crystal, space group, system, theory, remark, result
TiSi2, "Fddd, no. 70", "nitrogen trapped by the silicon vacancy, N next to 1 Si and 3 Ti, including the vacancy's formation, N taken from NH3 with release of H2, removed Si referred to the pure element", r²SCAN+rVV10 on rescaled r²SCAN geometries, not checked against measurements, solution energy E_sol excluding zero-point energy 2.89 eV; solution energy E_sol with r²SCAN ZPE 2.45 eV
one excess Rh atom in hydrogenated a-SiN at 20 at.% H, -, "charge +2, Fermi level at mid-gap, mean over cells' lowest sites", r²SCAN+rVV10 on r²SCAN geometries, not checked against measurements; the glass is a bond-switching model; the glass settled further in some cells; the guest binds to a flaw of the glass in some cells, solution energy with bulk rhodium as the reference state 3.75 eV; solution energy with a gas-phase Rh atom as reference -2.04 eV